L12 PtNi3 (Pm-3m, no. 221), (111)-oriented surface, thickness t = 6.3 Å by PW91 (remark: doubtful) -> net magnetic moment μ 0.71 μB per atom